First-principles data

We ran DFT-r2SCAN on interstitial O at the (114)[1-10] symmetric tilt grain boundary in C11b MoSi2 (most stable interstitial site, one solute atom per 0.81 nm²) (remark: not checked against measurements) and found that its segregation energy relative to an interstitial site in bulk MoSi2 (negative = favourable) is -2.86 eV.
We ran RPBE on interstitial C at the coincidence interface of tetragonal MoSi2(110) with N-terminated TiN(111) (one solute atom per 0.71 nm², matched at 4:9 surface cells, rotated by 0.1°, TiN strained by 0.9% and 0.6%) (remark: not checked against measurements; an idealized interface, with no sites tried inside the TiN) and found that its E_seg at the most stable site, relative to a bulk MoSi2 interstitial site (negative = bound) is -3.17 eV.
When C occupying an interstitial site at the coincidence-site-lattice (CSL) interface of tetragonal MoSi2(110) and WC-structured TaN(0001) with Ta termination (one solute atom per 0.71 nm², matched at 4:9 surface cells, rotated by 0.1°, TaN strained by 2.8% and 2.5%) is calculated with RPBE (remark: not checked against measurements; an idealized interface, with no sites tried inside the TaN), the E_seg at the most stable site, relative to a bulk MoSi2 interstitial site (negative = bound) is -3.87 eV.